Simulation summary

When the reaction Ni(iPr-amd)2* + H* → Ni(iPr-amd)* + HiPr-amd* on Si-terminated NiSi2(111) (HiPr-amd: N,N'-diisopropylacetamidine, iPr-amd: N,N'-diisopropylacetamidinate) is calculated with rev-vdW-DF2 (remark: this method puts whole depositions too far uphill), the ΔEr (each adsorbed species calculated separately) is -1.70 eV.
We ran hybrid DFT (HSE06) on one H sitting in an O vacancy of amorphous Sn-Zn oxide having Sn:Zn = 2:1 (mean across sites) (remark: a learned potential made the glass; not checked against measurements) and found that its lowest saddle-point energy relative to the initial site for one H hop between metals, q = +1 is 1.92 eV.
We ran hybrid DFT (HSE06) on a C atom (bonded to 1 B at 1.66 Å and 3 Si at 1.88 to 1.98 Å; bonded to the added B; 1.3 Å into the 4H-SiC from the interface at the Si face (0001) of 4H-SiC) at a Si dangling bond (backed by three C) with B in place of the Si (charge 0; 1.2 Å into the 4H-SiC from the interface at the Si face (0001) of 4H-SiC) in a stack of SiO2 on the basal planes of 4H-SiC (remark: one small model of the interface) and found that its IAO-derived net atomic charge q(C) in the ground state is -0.85 e.
When an O vacancy near the monoclinic-HfO2(001)/amorphous-SiO2 interface (6.0 Å into the amorphous SiO2 from interface 1, total charge 0, reaction: Si-Si + HCl → Si-Cl + H-Si) is calculated with RPBE (remark: one path at one site in one model; the reactants have a lower arrangement; not checked against measurements), the energy of the reaction-path starting point relative to the neutral site and HCl at infinite separation is 1.01 eV.
We ran RPBE//rev-vdW-DF2 on WCl6 adsorbed at 3.2 N(CH3)2 nm⁻² precoverage on the Si-terminated tetragonal WSi2(112) surface (in-plane cell area 1.24 nm²) (remark: the same calculation in rev-vdW-DF2 missed its lab check on clean surfaces; it may split as it lands) and found that its E_ads (negative if bound) is -0.16 eV.
When the reaction CH3CH(CH3)OH* → CH3CH(CH2)OH* + H* on Ru(0001) precovered with 5.9 CH3 per nm² (1.02 nm² cell) is calculated with RPBE//rev-vdW-DF2 (remark: any barrier to entering the layer is left out), the Ea,app (from the gas-phase reactant) is 1.53 eV.
We ran hybrid DFT (HSE06) on interstitial Pd in Zn4SeS3 (P-43m, No. 215) (atomically ordered alloy) (remark: a lower state may be missing; less sure for a partly filled d or f shell; the host's gap may be too narrow; this method missed its lab check) and found that its (0/+1) defect level above the top of the valence band is 0.97 eV and its (0/+1) defect level below the bottom of the conduction band is 2.07 eV.
When the AbC CbA-stacked PtSSe/PtSe2 heterobilayer with PtSSe on top, ordered Se-Pt-S from the bottom (bottom-up stacking notation, uppercase anions, strained into a commensurate 1×1 cell) is calculated with optB86b-vdW (remark: not checked against measurements; sensitive to the choice of valence shells), the total energy relative to the AbC AcB stacking is 115.02 meV per unit cell and the vertical distance between the nearest atomic planes of adjacent layers is 3.764 Å.
When an isolated Mo adatom on Ag(111) under 1.5% biaxial compressive strain is calculated with transition-state theory on PBEsol with r²SCAN+rVV10's prefactor (remark: not checked against measurements; only a scale, as the barrier is under 3 kT), the rate constant k_hop(25 °C) per path, easiest direction is 3.1e+11 s⁻¹, the rate constant k_hop(100 °C) per path, easiest direction is 4e+11 s⁻¹, the rate constant k_hop(250 °C) per path, easiest direction is 5.4e+11 s⁻¹ and the rate constant k_hop(400 °C) per path, easiest direction is 6.4e+11 s⁻¹.
We ran PBEsol on HSE06 geometries on an N vacancy (charge +3; 0.8 Å into the Al0.25Ga0.75N from the interface at the N face (000-1) of Al0.25Ga0.75N; nearest its centre are Ga at 2.3 Å, Ga at 2.3 Å and Ga at 2.4 Å) in a stack of Si3N4 on polar Al0.25Ga0.75N surfaces (remark: atoms' shifts narrowly missed their lab check; one small model of the interface) and found that its defect-induced N 1s BE shift without final-state effects (one atom 3.3 Å from the defect center, higher signed value of the 2 site types there) is 1.31 eV.
When a B dopant on a C site neighboring Si on the C site in 4H-SiC (P63mc, No. 186) (4H polytype, charge 0, spin 1/2, on the quasi-cubic site of C and the quasi-cubic site of C, about C1 symmetry, nucleus: Si with 4 C at 1.88 to 1.89 Å, 4.78 Å from the atom with the most spin) is calculated with hybrid DFT (HSE06), the local spin population from Voronoi analysis is 0.010 electrons, the Ns↑ − Ns↓ in the atom's PAW sphere is 0.001 electrons, the p contribution to the site's PAW-sphere spin magnetisation is 0.004 electrons and the d contribution to the site's PAW-sphere spin magnetisation is 0.002 electrons.
We ran LAK on r²SCAN geometries on an O atom (bonded to 3 Ga at 1.81 to 2.03 Å) in amorphous Ga-Zn-O with Ga:Zn = 1:2 (pristine, quenched model 5) (remark: such values missed their lab check; a learned potential made the glass; the sign means little, as η is near 1) and found that its ¹⁷O quadrupole coupling C_Q (eQV_zz/h) is -3.81 MHz.
When the band of the O-H stretch of hydrogen-bonded OH bonded to two Zr (one mode per cell) at the reacting site after the step O-H* + HfCl4 → O-HfCl3* + HCl on OH-terminated monoclinic ZrO2(001) (7.5 bridging OH nm⁻²) (in-plane cell area of 1.1 nm²) is calculated with DFT-PBEsol (remark: the product may have lower forms), the ⟨d⟩ of the stretching bonds is 1.021 Å.
We ran LAK on r²SCAN geometries on a Zn atom (bonded to 5 O; 3.92 Å from the defect) at an O vacancy with one H 6.0 Å away (charge -1; as H on metal; the missing O was bonded to 1 In and 2 Ga; the metals nearest to the vacant site are In at 2.0 Å, Zn at 2.3 Å, Ga at 2.5 Å, Ga at 3.0 Å and In at 3.1 Å) in amorphous In-Ga-Zn oxide (In:Ga:Zn = 2:3:1) (remark: such values missed their lab check; a learned potential made the glass; it may ionize in a larger cell; metals trap two of the electrons, and in HSE06 such forms are almost never as stable as charge +1; the sign means little, as η is near 1) and found that its ⁶⁷Zn quadrupole coupling constant (C_Q) is -24.9 MHz.
When the fifth intermediate in the aqueous cleavage of the Si-N bond of Si(NH2)(OH)2-NHSiH3 (a cluster model of silicon nitride) by HF with H3PO4 (3 further explicit waters, etchant at 1 mol/L, its parts already together, associative path; at this point: adduct) is calculated with B3LYP-D4/C-PCM, the length of the Si–N bond to the leaving group is 1.945 Å, the d(Si–F) of the new bond is 1.644 Å and the angle between the newly formed bond and the leaving-group bond is 87 °.
We ran PBEsol on r²SCAN geometries on a single Ga interstitial in low-density amorphous SiO2 (charge state q = +2, electron chemical potential at midgap, average over the cells' most stable sites) (remark: not checked against measurements; the glass is a bond-switching model) and found that its E_sol vs. bulk Ga is 4.52 eV and its E_sol (ref. free Ga atom) is 1.46 eV.